First-principles data

Q: What does r2SCAN with a full core hole give for an O atom (neighbours Zn at 1.94 Å (which has 4 O), Zn at 1.98 Å (4 O), Zn at 2.02 Å (5 O), In at 2.13 Å (5 O)) in indium zinc oxide (amorphous, 1 In per 5 Zn) (quenched structure 2, no defects, broadening of 1 eV, energy axis shifted so the ZnO peak matches experiment) (remark: not checked against measurements; a learned potential made the glass)?
A: The O K-edge σ_abs at peak 1 of 3 is 0.97 Mb, the O K-edge XAS peak cross-section (peak 2 of 3) is 0.93 Mb and the O K-edge XANES peak cross-section (peak 3 of 3) is 0.46 Mb.